- NaIn2BiI6 (space group R3), neutral I vacancy (site 1 of 2), 30-atom cell: DFT-HSE06 calculated largest E<sub>g</sub> near the Fermi energy 1.457 eV, calculated HOMO-LUMO gap 1.457 eV, net spin magnetic moment per cell 1 μ_B, maximum spin magnetic moment on a single atom 0.489 μ_B
- ZrPt2S2Se4 (space group Cm): LDA+SOC calculated largest E<sub>g</sub> near the Fermi energy 0.434 eV, calculated HOMO-LUMO gap 0.434 eV